Computed values

Q: What does r²SCAN+U+rVV10 give for Cs3MnI5 [I4/mcm, No. 140] (remark: without LO-TO splitting)?
A: The ω_max(Γ) is 203 cm⁻¹.

Q: What does r2SCAN meta-GGA give for Ca4GeP4 [P42/nmc] (at 600 K)?
A: The cubic anharmonic force as a percentage of the harmonic force at classical thermal displacements is 27, the 4ph percentage of the scattering rate of heat-carrying modes is 10 and the percentage of κ_lat carried by phonon coherences is 18.

Q: What does r²SCAN+rVV10 give for SnTeSe4 [C2/m, No. 12]?
A: The enthalpy of formation is -0.21 eV atom⁻¹.

Task: estimate the r²SCAN with spin–orbit coupling result for p-type transport in TaMnFeGe [F-43m, No. 216] (remark: The undoped crystal's own electrons and holes change the coefficient by 10 μV/K or more up to 10¹⁸ per cm³ at 600 K and up to 10¹⁹ at 900 K, and the second set's often at heavier doping and lower temperature too. Those values hang on the gap, and on giving electrons and holes the same relaxation time. HSE06 gives these bands a gap of 1.21 eV).
Answer: maximum PF/τ at 300 K 8.4 ×10¹⁰ W/(m K² s), maximum PF/τ at 600 K 27 ×10¹⁰ W/(m K² s) and maximum PF/τ at 900 K 56 ×10¹⁰ W/(m K² s)

Task: estimate the HSE06 with spin–orbit coupling result for p-type transport in Ba6BiP3 [P2_1/m, No. 11].
Answer: Seebeck coefficient (1e+18 cm⁻³ doping, 600 K) 576 μV K⁻¹, Seebeck coefficient (1e+19 cm⁻³ doping, 600 K) 381 μV K⁻¹, Seebeck coefficient (1e+20 cm⁻³ doping, 600 K) 191 μV K⁻¹ and Seebeck coefficient (1e+21 cm⁻³ doping, 600 K) 16 μV K⁻¹

Task: estimate the r²SCAN+U and HSE06 result for Sr3Co2NbO9 [C2, No. 5] (remark: signs depend on the cell's orientation).
Answer: piezo constant e14 -1.59 C m⁻², piezo constant e16 -3.28 C m⁻², piezo constant e21 -0.13 C m⁻², piezo constant e22 -0.53 C m⁻², piezo constant e23 -0.09 C m⁻² and piezo constant e25 0.23 C m⁻²

Task: estimate the r2SCAN meta-GGA result for Zn2SeS [P-4m2, No. 115].
Answer: position of the strongest infrared absorption band 280 cm⁻¹, integrated intensity of the strongest infrared absorption band 337 km/mol, total infrared intensity 921 km/mol and highest polar longitudinal optical phonon frequency 321 cm⁻¹

Task: estimate the r²SCAN+rVV10 result for Cu2CrS4 [P-42m, No. 111] (at 300 K).
Answer: frequency ω at which the normalized cumulative κ_L of 100 nm grains reaches 50% 66 cm⁻¹ and frequency ω at which the normalized cumulative κ_L of 100 nm grains reaches 90% 155 cm⁻¹